crystal; symmetry; case; method; remark; result
Mg2ScWS3O3; P1; -; OFR2; doubtful: a missing or small moment may come from starting with too little spin, or none; DOS near EF (about ±0.2 eV) 0.330 states/eV per atom
AlMgY; Imma; -; r2SCAN; -; "DOS near EF (about ±0.2 eV) 0.678 states/eV per atom; Drude plasma energy ħω_p averaged over directions 4.038 eV; ρ0λ averaged over transport directions 15.41 10⁻¹⁶ Ω m²"
CsWBr6 (cesium hexabromotungstate(V)); R-3m; ε_biax = +1.5% in the (0001) plane; HSE06; doubtful: the average over energy may be far from the value at the Fermi level itself, and can even change the other way; DOS near EF (about ±0.2 eV) 0.651 states/eV per atom
ZrHfCa2P4; P2/m; -; AM05; -; DOS near EF (about ±0.2 eV) 0.145 states/eV per atom
CuMoZr2; Fm-3m; -; LDA; -; "DOS near EF (about ±0.2 eV) 0.725 states/eV per atom; average Fermi velocity 4.199 10⁵ m/s"
SnMg; P-6m2; at the lattice parameters of InSn; r2SCAN; -; "DOS near EF (about ±0.2 eV) 0.467 states/eV per atom; Drude plasma energy ħω_p averaged over directions 9.423 eV; in-plane Drude plasma frequency 9.280 eV; unscreened plasma frequency along c 9.704 eV; ρ0λ averaged over transport directions 8.081 10⁻¹⁶ Ω m²; ab-plane ρ × λ 8.529 10⁻¹⁶ Ω m²"
CaMgSi2Al; I-4m2; -; r2SCAN+D3(BJ); -; DOS near EF (about ±0.2 eV) 0.362 states/eV per atom
Ga2Se2Te; R3m; at the lattice parameters of Sb2Se2Te; r2SCAN+rVV10; -; DOS near EF (about ±0.2 eV) 0.338 states/eV per atom
Al6InAg3; P-3m1; -; LAK; doubtful; DOS near EF (about ±0.2 eV) 0.301 states/eV per atom
Ag2Y3Lu; P4/mmm; -; HSE06; -; DOS near EF (about ±0.2 eV) 0.837 states/eV per atom
Ag2CdVTe4; I-42m; -0.5% uniaxial strain along [001]; PBEsol; -; "DOS near EF (about ±0.2 eV) 0.380 states/eV per atom; spin polarization near the Fermi level 98.67 %; highest spin magnetic moment among all atomic sites 1.204 Bohr magnetons; strain energy Es 0.018 meV/atom; σ_uniaxial (tensile > 0) -0.087 GPa"
GaInLa2; P4/mmm; -; PBEsol+D3(BJ); -; "DOS near EF (about ±0.2 eV) 0.618 states/eV per atom; average Fermi velocity 3.306 10⁵ m/s"
PtSe; R3m; +3% biaxial strain in the (0001) plane; LDA; -; DOS near EF (about ±0.2 eV) 0.507 states/eV per atom
GaIn2Te2Se; P-3m1; ε_biax = +3% in the (11-20) plane; r2SCAN+SOC; doubtful; DOS near EF (about ±0.2 eV) 0.420 states/eV per atom
Cu3AgNi; R3m; -; PBEsol; -; "DOS near EF (about ±0.2 eV) 0.500 states/eV per atom; spin polarization near the Fermi level -12.89 %; Hill shear modulus 57.69 GPa; VRH Young's modulus 154.9 GPa; elastic stiffness coefficient c11 268.1 GPa; elastic stiffness coefficient c12 127.7 GPa"
V3B4; Immm; uniaxial [100] strain of +1%; PBEsol; -; "DOS near EF (about ±0.2 eV) 0.402 states/eV per atom; strain energy Es 1.564 meV/atom; σ_uniaxial (tensile > 0) 5.970 GPa"
Pd2PtTi; P4/mmm; -; WC; doubtful: the average over energy may be far from the value at the Fermi level itself, and can even change the other way; "DOS near EF (about ±0.2 eV) 0.411 states/eV per atom; average Fermi velocity 2.364 10⁵ m/s"
Al7GaSr2; P-4m2; -; HSE12; -; DOS near EF (about ±0.2 eV) 0.161 states/eV per atom
Cu3Sn; Pm-3m; -; PBEsol; -; "DOS near EF (about ±0.2 eV) 0.294 states/eV per atom; average Fermi velocity 10.51 10⁵ m/s"
L12 Ni3Cr; -; -; rVV10; -; "DOS near EF (about ±0.2 eV) 1.221 states/eV per atom; average Fermi velocity 1.851 10⁵ m/s; spin polarization near the Fermi level 71.73 %; highest spin magnetic moment among all atomic sites 2.106 Bohr magnetons"
MoP2 (molybdenum diphosphide); C2/m; -; r2SCAN+SOC; -; DOS near EF (about ±0.2 eV) 0.222 states/eV per atom
YLaSi2; Amm2; -; r2SCAN; -; "DOS near EF (about ±0.2 eV) 0.668 states/eV per atom; average Fermi velocity 3.213 10⁵ m/s; Drude plasma energy ħω_p averaged over directions 3.160 eV; ρ0λ averaged over transport directions 20.01 10⁻¹⁶ Ω m²"
PdTi5; Cmmm; uniaxial [100] strain of +1%; LDA (VWN); -; DOS near EF (about ±0.2 eV) 1.431 states/eV per atom
LiZrMg2; P4/mmm; -; WC; -; "DOS near EF (about ±0.2 eV) 0.767 states/eV per atom; average Fermi velocity 4.128 10⁵ m/s"